| compound | symmetry | system | functional | remark | energy of formation [eV] |
|---|---|---|---|---|---|
| Cu-Al compound CuAl7 | Pmmm, orthorhombic | neutral missing aluminum atom (site 1 of 4), Al-rich limit, 32-atom supercell | PET-MAD-S 1.6 (machine-learned potential) | - | 0.68 |
| calcium copper phosphide CaCuP | P63/mmc, hexagonal | neutral missing phosphorus atom, 24-atom supercell, referenced to the pure elements | LAK | doubtful: it includes the strain energy of another functional's geometry | 4.09 |
| hafnium zirconium niobium oxide Hf2ZrNbO8 | Amm2, orthorhombic | neutral native niobium interstitial, 24-atom supercell, referenced to the pure elements | PW91 | doubtful: it includes the strain energy of another functional's geometry | 4.74 |
| CSi7 | Amm2, orthorhombic | neutral missing silicon atom (site 5 of 5), C-rich limit, 32-atom supercell | DFT (r2SCAN) | - | 2.12 |
| InAlPAs | R3m | neutral As-on-In antisite, 28-atom cell, from the pure elements | DFT (PBEsol) | - | 1.74 |
| zirconium titanium nitride ZrTi2N3 | P-3m1, trigonal | neutral native nitrogen interstitial, 24-atom supercell, referenced to the pure elements | DFT (LDA) | doubtful: it includes the strain energy of another functional's geometry | 3.66 |
| lanthanum yttrium oxide La3YO6 | Cm, monoclinic | neutral yttrium on the lanthanum site (site 2 of 3), 30-atom supercell, referenced to the pure elements | MACE-MPA-0 (machine-learned potential) | - | 0.01 |
| spinel CdIn2O4 | Fd-3m | neutral H interstitial, 28-atom cell, from the pure elements | PBE+D3(BJ) | - | 0.48 |
| zinc-blende BP | - | neutral phosphorus on the boron site, B-rich limit, 32-atom supercell | PBE+D3(BJ) | doubtful: it includes the strain energy of another functional's geometry | 4.43 |
| GeSi5N8 | I-4 | neutral H interstitial, 56-atom cell, from the pure elements | DFT (LDA) | doubtful: it includes the strain energy of another functional's geometry | 2.36 |
| iron boride Fe2B | I4/mcm, tetragonal | neutral iron on the boron site, Fe-rich limit, 24-atom supercell | MACE-MPA-0 (machine-learned potential) | - | 1.58 |
| TaWS2Se2 | P3m1, trigonal | neutral missing sulfur atom (next to 3 W), 24-atom supercell, referenced to the pure elements | SevenNet-l3i5 (machine-learned potential) | doubtful: it includes the strain energy of another functional's geometry | 2.88 |